[DFT-HSE06] alpha-quartz silica (P3221, #154), C in an interstitial position, charge -1, spin 1/2, about C1 symmetry, nucleus: O with 2 Si at 1.61 to 1.63 Å, 2.87 Å from the atom with the most spin, the lower in isotropic coupling's size of 2 such: smallest-magnitude principal value of the ¹⁷O hyperfine tensor = -2.01 MHz, principal component of A(¹⁷O) with the second-largest magnitude = -2.26 MHz, ¹⁷O principal hyperfine coupling constant (largest in magnitude) = -6.73 MHz, core contribution to the ¹⁷O Fermi contact term = 1.01 MHz
[DFT-HSE06] monoclinic hafnium oxide (P21/c, #14), Mn on the Hf site, charge -2, spin 5/2, about C1 symmetry, nucleus: O with 2 Hf at 1.98 to 2.05 Å and 1 Mn at 2.11 Å, 2.11 Å from the atom with the most spin: smallest-magnitude principal value of the ¹⁷O hyperfine tensor = -6.26 MHz, principal component of A(¹⁷O) with the second-largest magnitude = -6.81 MHz, ¹⁷O principal hyperfine coupling constant (largest in magnitude) = -9.62 MHz, core contribution to the ¹⁷O Fermi contact term = 0.61 MHz